DFT results

With harmonic transition-state theory on RPBE//rev-vdW-DF2, we obtain for the reaction SiH3F* → SiH2F* + H* on Si-terminated hexagonal MoSi2(10-11) (remark: the saddle is mainly another motion than the bond's breaking) a log10 of the reactive sticking probability at 300 °C of -6.9.
With harmonic transition-state theory on optB88-vdW//rev-vdW-DF2, we obtain for the reaction CH3OH* → CH2OH* + H* on Mo(110) precovered with 2.3 (Cp) per nm² (1.75 nm² cell) (remark: the same calculation in rev-vdW-DF2 missed its lab check on clean surfaces' barriers; any barrier to entering the layer is left out) a log10 of the reactive sticking coefficient at 300 °C, neglecting site blocking by the layer of -3.5.
With harmonic transition-state theory on RPBE//rev-vdW-DF2, we obtain for the reaction CoCp2* → Co(Cp)* + (Cp)* on Al/Co-terminated CoAl(110) (remark: the saddle has no imaginary mode on a rigid slab; DFT didn't follow the whole path) a log10 of the reactive sticking probability at 300 °C of -14.9.
Calculations on the reaction Ti(N(CH3)2)4* → Ti(CH3NCH2)(N(CH3)2)3* + H* on Si-terminated C54-TiSi2(111) precovered with 17.6 Ti per nm² (1.82 nm² cell) with harmonic transition-state theory on rev-vdW-DF2 (remark: this method missed its lab check on clean surfaces' barriers; the barrier may be too high, as the path starts above the reactants' lowest state; the program warned about an electronic state; may be too fast, as any rise to the separated fragments isn't counted) yield a log10 of the reactive sticking probability at 300 °C of 0.0.
With harmonic transition-state theory on r2SCAN+rVV10//rev-vdW-DF2, we obtain for CO₂(ads) → CO(ads) + O(ads) on Rh(211) at an O precoverage of 15.0 nm⁻² (1.07 nm² cell) (remark: the same calculation in rev-vdW-DF2 missed its lab check on clean surfaces' barriers; the barrier may be too high, as the path starts above the reactants' lowest state; the layer rearranges into a higher form than its reference, and a lower one may exist; the search may have missed a lower arrangement of the layer; the slab's lower magnetic state isn't used) a log10 of the reactive sticking coefficient at 300 °C, neglecting site blocking by the layer of -21.1.
Calculations on the dissociation of adsorbed CH₃CH₂OH into adsorbed CH₃CHOH and H on Ru(0001) with 1.3 preadsorbed ethylbenzene molecules per nm² (1.59 nm² cell, PhEt: ethylbenzene) with harmonic transition-state theory on RPBE//rev-vdW-DF2 (remark: any barrier to entering the layer is left out) yield a log10 of the reactive sticking coefficient at 300 °C, neglecting site blocking by the layer of -15.7.
With harmonic transition-state theory on rev-vdW-DF2, we obtain for the reaction Cu(hfac)2* → Cu(CF3C(O)CC(CF3)O)(hfac)* + H* on Al-terminated θ-CuAl2(001) precovered with 0.5 hfac per nm² (1.83 nm² cell, hfac: hexafluoroacetylacetonate) (remark: this method missed its lab check on clean surfaces' barriers; the surface itself rearranges; may be too fast, as any rise to the separated fragments isn't counted) a log10 of the reactive sticking coefficient at 300 °C, neglecting site blocking by the layer of 0.0.
Calculations on SiCl₄* decomposition to SiCl₃* + Cl* over Ni/Si-terminated NiSi(111) with 2.6 atoms/nm² of predeposited silicon (1.16 nm² cell) with harmonic transition-state theory on RPBE//rev-vdW-DF2 (remark: may be too fast, as any rise to the separated fragments isn't counted) yield a log10 of the reactive sticking probability at 300 °C of -13.5.
With harmonic transition-state theory on r2SCAN+rVV10//rev-vdW-DF2, we obtain for the reaction Ir(MeCp)(cod)* → Ir(cyclo[CCH2CH2CHCHCH2CH2CH])(MeCp)* + H* on Ir(111) precovered with 5.6 NH per nm² (1.61 nm² cell, cod: 1,5-cyclooctadiene) (remark: the same calculation in rev-vdW-DF2 missed its lab check on clean surfaces' barriers; the layer has a lower arrangement that the search missed; the search may have missed a lower arrangement of the layer; any barrier to entering the layer is left out; may be too fast, as any rise to the separated fragments isn't counted) a log10 of the reactive sticking coefficient at 300 °C, neglecting site blocking by the layer of -1.2.
Calculations on the reaction CH3Cl* → CH3* + Cl* on Sc/Si-terminated ScSi(010) (axes c < a < b) with harmonic transition-state theory on optB88-vdW//rev-vdW-DF2 (remark: the same calculation in rev-vdW-DF2 missed its lab check on barriers) yield a log10 of the reactive sticking probability at 300 °C of 0.0.
Calculations on the reaction SiHCl3* → SiCl3* + H* on Co/Si-terminated CoSi(100) precovered with 7.7 O per nm² (1.17 nm² cell) with harmonic transition-state theory on RPBE//rev-vdW-DF2 (remark: the layer has a lower arrangement that the search missed; the surface itself rearranges; counts from the reactant's rearranged layer; the barrier may be too low, as DFT didn't follow the whole path) yield a log10 of the reactive sticking coefficient at 300 °C, neglecting site blocking by the layer of -11.8.
Calculations on the reaction Ni(iPr-amd)2* → Ni(CH3CH(CH2)NC(CH3)NCH(CH3)CH3)(iPr-amd)* + H* on Al/Ni-terminated NiAl(110) precovered with 2.4 CH3 per nm² (1.64 nm² cell, iPr-amd: N,N'-diisopropylacetamidinate) with harmonic transition-state theory on RPBE//rev-vdW-DF2 (remark: any barrier to entering the layer is left out; may be too fast, as any rise to the separated fragments isn't counted) yield a log10 of the reactive sticking coefficient at 300 °C, neglecting site blocking by the layer of -35.0.